According to r2SCAN with HSE06 band edges, Sn on Be's site in chalcopyrite BeSnAs2 (space group I-42d) (remark: further charges may be stable) has a (2+/+) defect level above the top of the valence band of 1.23 eV, a (2+/+) defect level below the bottom of the conduction band of 0.10 eV, a (+/0) defect level above the top of the valence band of 1.31 eV and a (+/0) defect level below the bottom of the conduction band of 0.03 eV.